Calculated properties

P4_2/mnm IrO2(100)/I4/mmm TiAl3(112) / r2SCAN+rVV10 / work per unit area to separate the interface into two free surfaces 4.74 J/m² / d_min (film–substrate) 1.76 angstrom / contact potential Vc 1.89 eV